Calculated properties

Crystal; System; Method; Remark; Shortest Ga_ads–O_surf bond distance [Å]; Largest change in Ga-C bond length on adsorption [Å]; Largest change in C-H bond length on adsorption [Å]
GaEt3 adsorbed on bare rutile TiO2(110); coverage 0.87 per nm², intact; r²SCAN+rVV10; at best metastable, as a reacted form is lower in r2SCAN+rVV10; 2.13; 0.058; 0.011